Simulation summary

crystal; space group; system; functional; remark; result; observed
tetragonal Ca1 Cr2 O8 Sr1; I4̄m2; -; CAM-B3LYP+SOC; -; "elastic tensor component C33 185.4 GPa; elastic tensor component C44 30.66 GPa; Poisson's ratio (Hill) 0.329; polycrystalline P-wave velocity 5.561 km/s; polycrystalline shear wave velocity 2.805 km/s; Debye temperature (elastic) 383.0 K"; -
tetragonal Co1 Mo8; I4/mmm; -; DFT-r2SCAN; -; "polycrystalline shear wave velocity 3.326 km/s; Debye temperature (elastic) 446.9 K"; -
orthorhombic Co2 Hf4 Ir1 Ni1; Pmm2; -; PET-OMat-S (machine-learned potential); -; heat of formation -0.56 eV/atom; -
rhombohedral Cu2 Ir7 Sr3; R3̄m; at 2.5 GPa; DFT-HSE06; -; calculated E_gap 0.00 eV; -
monoclinic Br2 Cs2 F4 Hf1; C2/m; ε_biax = +1% in the (001) plane; DFT-PBEsol; -; atomic volume 28.0 Å^3/atom; -
orthorhombic Hf1 Pb1 Rh1; Pnma; +0.75% strain applied along the [100] axis; DFT-r2SCAN; -; "electronic density of states near the Fermi level (within about 0.4 eV) 0.531 states/eV per atom; strain energy per atom 0.220 meV per atom; uniaxial stress (tension positive) 0.544 GPa"; -
15R-zinc sulfide; R3m; +2.25% shear deformation between [11̄00] and [112̄0]; DFT-r2SCAN; -; "m_h* (harmonic average over directions) 0.505 m_0; strain energy per atom 1.057 meV per atom; τ 0.781 GPa"; unstrained ZnS (phase not stated): hole mass = 0.58 m_e
tetragonal Ba2 F2 Ir1 Rh1 Ta2; P4̄m2; -; rev-vdW-DF2; -; electronic density of states near the Fermi level (within about 0.2 eV) 0.814 states/eV per atom; -
tetragonal Al1 Re1 V2; P4₂/mmc; -; TM; -; heat of formation -0.32 eV/atom; -
rhombohedral Sb4 Se3; R3̄m; -; DFT-PBEsol; doubtful: it relaxed to a cell whose proportions differ from the given one's by over 8%; atomic volume 27.2 Å^3/atom; -
rhombohedral Ga1 In1 P2; R3m; ordered, space group R3m, 12% unlike pairs; DFT-r2SCAN; -; "theoretical density 4.453 g cm⁻³; average nearest-neighbor distance 2.429 Å; a-axis length 4.014 Å; c-axis length 79.05 Å"; -
monoclinic At1 I7 Zn4; Cm; -; DFT-HSE06; doubtful; electron band mass 0.38 m_0; -
rhombohedral F3 H6 O3 V1; R3m; at 3 GPa; DFT-HSE06; -; magnetization M 0.15 Bohr magnetons per atom; -
cubic Fe1 In1 Ir2; Fm3̄m; cell parameters taken from MgFeIr₂; PET-OMat-S (machine-learned potential); -; compression modulus 241 GPa; -
tetragonal Pd2 Ti1; I4/mmm; at 15 GPa; DFT-r2SCAN; -; "a-axis length 3.173 Å; c-axis length 8.485 Å; theoretical density 10.14 g cm⁻³; average nearest-neighbor distance 2.615 Å; minimum first-shell coordination distance d_min of Ti 2.615 Å; maximum first-shell bond length around titanium 3.173 Å"; Pd2 Ti1 (MoSi2 type, I4/mmm) at ambient pressure: a = 3.24, c = 8.48 Å
triclinic Fe1 Mo2 Te4; P1̄; -; DFT-PBEsol; -; atomic volume 23.5 Å^3/atom; -